When CdSn5Se6(010) in C2/m (thickness t = 6.3 Å) is calculated with DFT (PBEsol), the WF is 4.4 eV. When FeCo3(11-20) in R-3m (thickness t = 4.9 Å) is calculated with DFT (PBEsol), the WF is 4.4 eV. When GeSiCSn(010) in Pmm2 (thickness t = 16.9 Å) is calculated with HSE06 hybrid DFT (remark: doubtful), the WF is 4.5 eV. When Co2CuAl3(101) in P4/mmm (thickness t = 10.8 Å) is calculated with HSE12s (remark: doubtful: the cells may be in different spin or electronic states, so their differences needn't come from the stated change), the WF is 3.8 eV. We ran r2SCAN+rVV10 on MgPt2Ni(100) in I4/mmm (thickness t = 7.8 Å) and found that its WF is 4.6 eV. When the (11-20) surface of Mg3TiRh4 in R-3m (4.3 Å film) is calculated with HSE06 hybrid DFT, the WF is 4.2 eV. When ordered ZrIn0.5Al0.5(100) in I-4m2 (thickness t = 6.2 Å) is calculated with HSE12s, the WF is 3.8 eV. When SnAu(110) in Pm-3m (thickness t = 12.3 Å) is calculated with PBEsol+D3(BJ), the WF is 4.3 eV. We ran AM05 on YBiSe(100) in P4/nmm (thickness t = 6.3 Å) and found that its WF is 4.2 eV. When HfCrSi(100) in Pnma (thickness t = 13.3 Å) is calculated with r2SCAN meta-GGA (remark: doubtful), the WF is 3.4 eV. We ran DFT (PBEsol) on Ag7Cu2(100) in P-1 (thickness t = 9.6 Å) (remark: doubtful: a label or description may not fit the structure that was computed) and found that its WF is 4.2 eV. We ran HSE06 hybrid DFT on CoCu3Al5(100) in I-4m2 (thickness t = 8.0 Å) (remark: doubtful) and found that its WF is 4.1 eV. We ran r2SCAN+rVV10 on TiVAl2(110) in P4/mmm (thickness t = 5.8 Å) (remark: doubtful) and found that its WF is 4.3 eV. When AuGa(10-10) in P6_3/mmc (thickness t = 10.0 Å) is calculated with r2SCAN meta-GGA, the WF is 4.3 eV. We ran HSE06 hybrid DFT on Co2Ni3Al2(100) in C2/m (thickness t = 11.2 Å) (remark: doubtful) and found that its WF is 4.1 eV. We ran r2SCAN+rVV10 on ZrVGe(001) in I4/mmm (thickness t = 14.4 Å) and found that its WF is 3.0 eV.